Calculated properties

crystal, space group, case, theory, remark, result
CoRh, P4/mmm, at 6 GPa, RPBE, -, density of states N(E) averaged over approximately E_F ± 0.2 eV 1.253 states/eV per atom; spin polarization ratio near the Fermi energy -30.12 %; maximum local spin moment 1.766 Bohr magnetons
HfMg7, "Fm-3m, #225", -, MACE-MPA-0 (machine-learned potential), -, lowest zone-centre optic mode frequency (negative when imaginary) 78.27 1/cm
ordered Cd0.5Hg0.5Se, "R3m, #160", -, DFT-PBEsol, without LO-TO splitting, highest-frequency Γ mode without LO–TO splitting 182 1/cm
HfZr2GeO8, Amm2, -, LAK, doubtful: it includes the strain energy of another functional's geometry, heat of formation -3.22 eV/atom
Hf2CN, "P4/mmm, #123", -, DFT-PBE, -, elastic stiffness constant C33 547.8 GPa; elastic stiffness constant C44 176.4 GPa
Hg6S2SeTe3, Cm, +2% biaxial strain in the (001) plane, DFT (LDA), -, unit-cell edge length a 16.49 Å; unit cell dimension b 4.462 Å; cell length c 10.17 Å; theoretical density 7.986 g cm⁻³; mean nearest-neighbour (NN) spacing 2.630 Å; shortest Se–X distance (X in the first shell) 2.642 Å
Ti2Zr3HfN6, "Cm, #8", -0.5% biaxial strain in the (001) plane, DFT-PBEsol, -, unit-cell edge length a 10.34 Å; unit cell dimension b 3.128 Å; cell length c 8.895 Å; theoretical density 8.039 g cm⁻³; mean nearest-neighbour (NN) spacing 2.177 Å; shortest Ti–X distance (X in the first shell) 2.118 Å
CuPt-ordered Ga0.5Al0.5As, -, -, GFN1-xTB (tight binding), -, mean atomic volume 22.8 Å3/atom